compound	space group	case	method	formation energy at the VBM for charge state +1 [eV]	formation energy at the VBM for charge state 0 [eV]
LiCa7Ge3H3	Pnma	Pm on Ca's site, site 8d at 0.18 0.12 0.55, in the growth that favours it most	r2SCAN with HSE06 band edges	-0.46	0.77